| Formula | Space group | Case | Theory | Atomic volume [Å^3/atom] |
|---|---|---|---|---|
| Fe1 K2 O6 Ru1 | R3m | [0001] axis strained uniaxially by -1% | DFT (PBEsol) | 13.3 |
| ZrNb3CrN5 | Imm2 | - | DFT (PBEsol) | 10.4 |
| MnAl | P4/mmm | +1.5% uniaxial strain along [110] | PET-OMat-S (machine-learned potential) | 13.4 |
| Ag1 Bi2 In2 La1 | P-3m1 | - | MACE-MPA-0 (machine-learned potential) | 28.7 |